Calculated properties

Task: estimate the DFT-r2SCAN result for an O atom (bonded to 1 In, 2 Ga and 1 Zn; 2.71 Å from the defect) at an O vacancy holding one H (charge -1; as H on metal; the missing O was bonded to 2 In and 1 Ga; nearest metals In at 1.9 Å, In at 2.5 Å, Ga at 3.1 Å, Ga at 3.7 Å and Ga at 3.8 Å) in amorphous form of InGaZnO4 (remark: not checked against measurements; a learned potential made the glass; it may ionize in a larger cell; metals trap two of the electrons, and in HSE06 such forms are almost never as stable as charge +1; without the cell's charged background, about 0.2 eV higher per unit of positive charge; with the core hole its sign may differ).
Answer: initial-state O 1s binding energy relative to the average for oxygen in the defect-free film 0.59 eV and change in the atom's initial-state O 1s binding energy on introducing the defect 0.04 eV